Task: estimate the r2SCAN result for Sc4CoRhCu2 (space group R-3m).
Answer: CIELAB lightness 74, a* 3, yellowness (b*) 7 and C* 8

Q: What does r2SCAN give for As1 Rh4 Si3 (space group Pm)?
A: The volume-normalized absorption cross section of a small nanosphere in water (400–700 nm) is 8.6 μm²/μm³ and the volume-normalized absorption cross section of a small nanosphere in water (700–1350 nm) is 4.3 μm²/μm³.

Q: What does r2SCAN give for Bi2 Pd4 Pt1 (space group C2/m)?
A: The CIELAB lightness is 81, the a* is -1, the yellowness (b*) is 3 and the C* is 3.

Q: What does r2SCAN+rVV10 give for Am1 Cl6 Cs2 Cu1 (space group Fm3̄m)?
A: The Cu-projected spin moment magnitude from a calculation with spin-orbit coupling is 0.17 Bohr magnetons, the Am-projected spin moment magnitude from a calculation with spin-orbit coupling is 5.72 Bohr magnetons and the total spin moment (SOC included) is 5.84 μB per formula unit.